Simulation summary

Formula & Symmetry & Case & Theory & Formation energy from the elements [eV/atom] & observed \\
\hline
VBr3 & R-3 & - & r2SCAN+rVV10 & -1.16 & formation enthalpy = -433.5 kJ/mol (298 K) \\
MoAlGa$_6$In$_8$F$_{32}$ & #1 & - & r²SCAN & -2.61 & - \\
NbTaN$_2$ & #25 & - & r²SCAN & -1.34 & - \\
YGe$_3$ & #189 & - & r²SCAN & -0.35 & - \\
Cu$_3$PSe$_3$S & #8 & - & r²SCAN & -0.24 & - \\
Nb$_7$Li$_2$O$_{11}$ & #164 & - & r²SCAN & -2.50 & - \\
ThSc$_2$CsAsTe$_3$ & #160 & - & r²SCAN & -1.46 & - \\
SnMgK$_2$Se$_2$S$_2$ & #113 & - & GGA-PBEsol & -1.01 & - \\
Ti$_2$HfBa$_3$O$_9$ & #164 & - & r²SCAN & -3.48 & - \\
AcLaN2 & Pc & non-spin-polarized & r2SCAN+rVV10 & -1.47 & - \\
rhombohedral sodium niobium oxide & #161 & - & r²SCAN & -2.76 & NaNbO3 (Pbcm): formation enthalpy = -1315.9 kJ/mol (298 K) \\
Ni2Rh3Cd2Zn3Al & I4mm & - & r²SCAN & -0.42 & - \\
Ho6MnBi2 & P-62m & - & r²SCAN & -0.56 & - \\
ScYSe$_3$ & #161 & - & r²SCAN & -2.04 & - \\
Ti$_{20}$Si$_5$B$_{32}$ & #189 & - & r²SCAN & -1.00 & - \\
RbHf2N3 & I4/mmm & - & r²SCAN & -1.54 & - \\